| Crystal | System | Theory | Density of states within about 0.4 eV of the Fermi level [states/eV per atom] |
|---|---|---|---|
| MoSi2-type Ti2Pd | Ti-site Zr, site fraction 1/18 | PBEsol | 0.770 |